* dehydrated amorphous SiO2 with 1.4 free OH groups per nm² and strained, exposed Si atoms, reaction O-H* + RuO4 → O-RuO3(OH)*, in-plane cell area 1.45 nm²: optB88-vdW//r2SCAN+rVV10 (remark: r2SCAN+rVV10 missed its lab check on barriers; one patch of a glass that a learned potential made; the slab has a lower form) transition-state energy relative to the adsorbed state 1.38 eV, ΔE‡ relative to the separated reactants 0.58 eV
* surface reaction H2O(ads) + I(ads) → HI(ads) + OH(ads) on Cu(111): rev-vdW-DF2 (remark: this method missed its lab check) ΔE‡ from the separately adsorbed reactants 1.68 eV
* reaction Cu(hfac)(vtms)* → Cu(vtms)* + hfac* on Al-terminated θ-CuAl2(001) precovered with 15.9 Al per nm², 1.83 nm² cell, hfac: hexafluoroacetylacetonate, vtms: vinyltrimethylsilane, SiC5H12: rev-vdW-DF2 (remark: this method missed its lab check on clean surfaces' barriers; the saddle has no imaginary mode on a rigid slab; the surface itself rearranges) E_TS − E(gas-phase reactant) -2.87 eV, change in transition-state energy from the clean surface, with both energies relative to the gas 0.36 eV
* low-density a-InGaZnO4 (ρ = 5.24 g/cm³), O atom (bonded to 2 Ga and 1 Zn; 3.07 Å from the defect) at an O vacancy (charge +2; the missing O was bonded to 1 In, 1 Ga and 1 Zn; nearest metals In at 2.3 Å, Zn at 2.4 Å, Ga at 2.8 Å, In at 3.1 Å and Ga at 3.4 Å): LAK on r2SCAN geometries (remark: such values missed their lab check; a learned potential made the glass) NQCC C_Q for ¹⁷O 4.66 MHz
* the aqueous reaction H2O + Si(OH)2(NHSiH3)(CH2SiH3) → SiH3(NH2) + Si(OH)3(CH2SiH3), undissociated molecules at 1 mol/L in pure water, no explicit solvent: LC-ωPBE-D3(BJ)/SMD//B3LYP-D4 (remark: checked against only a few measurements) free-energy change ΔG from reactants to products at 25 °C -32.0 kJ mol⁻¹
* RuSb (ruthenium antimonide) (Pnma), (111) single crystal, in-plane transport perpendicular to [1-10], fully diffuse surface scattering (p = 0): r2SCAN + a Boltzmann size-effect model (remark: not checked against measurements; its bulk resistivity comes from a calculation that missed its lab check) 295 K resistivity of a 5 nm-thick film 82.8 μΩ·cm, 295 K resistivity of a 10 nm-thick film 75.1 μΩ·cm, 295 K resistivity of a 20 nm-thick film 71.5 μΩ·cm
* c-indium(III) oxide, (H_i–O_i) defect complex, charge 0, spin 1/2, about C1 symmetry, nucleus: In with 6 O at 2.13 to 2.21 Å, 2.13 Å from the atom with the most spin: HSE06 (remark: this charge is never the stable one; the isotropic part lacks core polarization) isotropic part of the ¹¹⁵In hyperfine interaction -132 MHz, b(¹¹⁵In) (A∥ = a + 2b) 1.51 MHz
* P21/c HfO2 with 6.25% of the cations replaced by Ti, polar-phase (001) in-plane lattice, ε_∥ = -3%, this phase in its lowest-energy epitaxial orientation, single quasirandom Hf30Ti2O64 supercell: r2SCAN+rVV10 (remark: not checked against measurements) relative energy with respect to the ferroelectric Pca2_1 film -44.0 meV per formula unit
* the aqueous reaction HF + SiH(SiH3)2(OSiH3) → SiHF(SiH3)(OSiH3) + SiH4, undissociated molecules at 1 mol/L in pure water, no explicit solvent: PBE0-D3(BJ)/SMD//B3LYP-D4 (remark: checked against only a few measurements; the continuum hydrates HF too weakly) free-energy change ΔG from reactants to products at 25 °C -117.6 kJ mol⁻¹
* surface-fluorinated wurtzite ZnO(10-10), θ(F) = 11.9 nm⁻², ligand transfer F* + HBr → Br* + HF, which hands Br to a top Zn atom (originally bonded to 4 F and 1 O), 1.34 nm² slab cell: r2SCAN+rVV10 (remark: this method missed its lab check on barriers; a higher saddle may lie on the way; the saddle covers only a later part of the step; the saddle covers only part of the step; the surface is metastable, as it has a lower form) barrier for the reverse step, starting from the adsorbed products 0.63 eV
* amorphous InGaZnO_x (In/Ga/Zn molar ratio 4/2/3), O atom (neighbours Zn at 2.00 Å (which has 4 O), In at 2.19 Å (5 O), In at 2.21 Å (4 O), In at 2.23 Å (6 O); 3.14 Å from the defect) at an O vacancy (charge +1; the missing O was bonded to 1 In and 2 Ga; nearest metals Ga at 1.8 Å, In at 1.9 Å, Ga at 2.9 Å, In at 3.0 Å and Zn at 3.3 Å): HSE06 on r2SCAN geometries (remark: a learned potential made the glass; this form is never the stable one in HSE06) s-orbital spin population in the atom's PAW sphere 0.005 electrons, p-electron spin moment of the atom within its PAW sphere 0.051 electrons
* monoclinic hafnia (P21/c), Cu_i defect, charge 0, spin 1/2, about C1 symmetry, nucleus: Hf with 7 O at 2.05 to 2.24 Å, 4.83 Å from the atom with the most spin: DD-PBE0 on HSE06 geometries (remark: this charge is never the stable one) net unpaired spin inside the atomic Voronoi polyhedron 0.012 electrons
* protonolysis reaction SiHCl3(g) + H2O2(g) → SiCl3OOH(g) + H2(g): PW6B95-D3(BJ)//ωB97X-D3(BJ) ΔH_r(T = 298 K) -79.3 kJ mol⁻¹
* a-InGaO (In:Ga = 1:2), In atom (bonded to 5 O; 2.15 Å from the defect) at an O vacancy (charge 0; the missing O was bonded to 4 In; nearest metals In at 1.9 Å, In at 2.1 Å, In at 2.2 Å, Ga at 3.3 Å and In at 3.6 Å): LAK on r2SCAN geometries (remark: such values missed their lab check, which had only other elements; a learned potential made the glass) C_Q (e²qQ/h) of ¹¹⁵In -151 MHz
* CH2CCHCCH2* on Mo(111): rev-vdW-DF2 minimum bond length from adsorbed-species carbon to surface molybdenum 2.06 angstrom, longest C-C bond length in the adsorbate 1.50 angstrom
* the Σ17 (223)[1-10] symmetric tilt grain boundary in fluorite NiSi2: r2SCAN (remark: a lower structure may exist; may depend on the cell's size) largest cavity radius, center to nearest nucleus 2.45 angstrom
* gas-phase electron-impact dissociative ionization RhF2Cl + e⁻ → F⁺ + RhFCl + 2e⁻: B2GP-PLYP-D3(BJ)//ωB97X-D3(BJ) (remark: not checked against measurements) reaction threshold energy from thermochemistry at 0 K 20.25 eV
* an extra La atom in amorphous Ru50Ta50, relaxed from the largest voids, mean over sites: RPBE on r2SCAN geometries (remark: not checked against measurements; a learned potential made the glass) solution energy with respect to elemental bulk La 1.68 eV
* initially clean Au(100) after adsorption of 17.8 Br atoms per nm², 1.34 nm² slab cell: r2SCAN+rVV10 (remark: a rebuilt layer, which a real surface needn't reach) average Bader charge of added Br bonded to 2 Au, at least one of which lies more than 0.6 Å above it -0.24 e, mean bromine–gold bond length for added bromine that is 2-fold coordinated by gold and sits over 0.6 Å below at least one of those atoms 2.563 angstrom
* bare TiN(100), surface Ti atom (bonded to 5 N, and to F of the adsorbate; level with the adsorbate-free surface's top heavy atom; Ti-N 2.08 to 2.18 Å, Ti-adsorbate F 2.07 Å; one of 2 alike) beside intact adsorbed WF6, coverage 0.86 per nm²: PBEsol ΔSCF on r2SCAN+rVV10 geometries (remark: its lab check passed, but had no case like this) Ti 2p3/2 core-level shift with respect to the substrate line 0.09 eV
* gas-phase dissociative electron attachment e⁻ + Se(iPr)2 → Se(iPr)⁻ + iPr: PBE0-D3(BJ)//ωB97X-D3(BJ) (remark: not checked against measurements) reaction threshold energy from thermochemistry at 0 K 0.67 eV
* shorted metal-ferroelectric-metal structure of Pca2_1 HfO2(001) with Ta(110) as top and bottom electrodes, 8-cation-plane slab, tantalum in the bcc structure strained in plane to fit the ferroelectric, abrupt interfaces, no domain walls, polarization taken relative to the cubic CaF2-type phase: r2SCAN+rVV10 (remark: not checked against measurements) out-of-plane polarization at the film center normalized to the bulk value 109 %
* the reaction MoF5* + SiH3* → MoF4* + SiH3F* on Si-terminated tetragonal MoSi2(112): r2SCAN+rVV10//rev-vdW-DF2 (remark: this method puts whole depositions too far uphill) surface reaction energy ΔE, each adsorbate in its own cell 0.30 eV
* F-43m SiGe with [B_Si] = 1.5×10²¹ cm⁻³ (6.25% of Si sites), non-SOC calculation, ordered alloy host at its undoped r2SCAN lattice constants, periodic neutral impurity array: r2SCAN (remark: not checked against measurements) rigid-band Fermi energy measured downward from the valence band edge of the dopant-free host at matched hole density 0.451 eV, density of states at E_F with the host bands unperturbed and E_F shifted to give the same hole concentration 5.5e+21 per eV per cm³